Formula  Symmetry  Theory  Result
NaPtRhO4  #74  r2SCAN  effective mass of electrons along the crystallographic b axis 0.97 m0; electron m* (∥ a) 1.2 m0; electron effective mass along the c axis 2.0 m0
Zn2GeSiAs4  I-42m  r2SCAN  bulk modulus K 73 GPa